Calculated properties

CoCrFeO6Sc (space group R3) by PBEsol -> volume 9.7 Å³/atom
Cl4CsLu (space group R-3m) by PBEsol -> volume 29.4 Å³/atom